First-principles data

At the r2SCAN+rVV10 level, WPtVMoSe8 in P2 shows a power reflection coefficient at 589 nm of 38.39 %, a refractive index at a wavelength of 589 nm of 3.354, an extinction coefficient k at 589 nm of 1.679, a refractive index at a wavelength of 193 nm of 1.589 and an extinction coefficient k at 193 nm of 1.847.

At the GGA-PBEsol level, GaCuMn in P-62m shows a net magnetization of 1.01 μB/atom.

According to PET-OMat-S (machine-learned potential), Cu5Co5Ru2 in P3m1 has a Voigt–Reuss–Hill shear modulus of 76.27 GPa, a Hill-averaged Young's modulus of 199.5 GPa, an elastic stiffness c11 of 299.0 GPa, an elastic stiffness c12 of 135.1 GPa, an elastic stiffness c13 of 100.1 GPa and an elastic stiffness c33 of 289.4 GPa.

According to r²SCAN, NbTi(100) surface in P4/nmm (13.0 Å film) has an electron work function of 3.43 eV.

According to SevenNet-0 (machine-learned potential), a neutral Co vacancy defect in GaCo2Ge2 in P-3m1 (30-atom cell, from the pure elements) has an E_f of 0.38 eV.

According to GGA-PBEsol, Bi substituting for Sb in ordered MnAs0.5Sb0.5 in P-6m2 (25% Bi) has a density of states within about 0.4 eV of the Fermi energy of 0.731 states/eV per atom, a spin polarisation in the vicinity of the Fermi level of -26.72 %, a M_tot per cell of 21.98 μB and a largest on-site spin moment of 2.829 μB.

According to GGA-PBEsol, LaNiO3 in R-3c has a net magnetization of 0.05 μB/atom.

According to AM05, ordered In0.5Al0.5Ag3 in P4/mmm has a density of states within about 0.4 eV of the Fermi energy of 0.290 states/eV per atom.